First-principles data

| Compound | Case | Functional | Length of the breaking Si–I bond [Å] | MBO of the breaking Si–I bond | Length of the breaking H–N bond [Å] | MBO of the breaking H–N bond | d(Si–N) of the forming bond [Å] | BO_Mayer(Si–N) of the forming bond |
|---|---|---|---|---|---|---|---|---|
| transition state for the gas-phase protolysis reaction SiH₂I₂ + (CH₃)₃CNH₂ → SiH₂INHC(CH₃)₃ + HI | S = 0 pathway | ωB97X-D3(BJ) | 3.75 | 0.06 | 1.49 | 0.21 | 1.76 | 1.01 |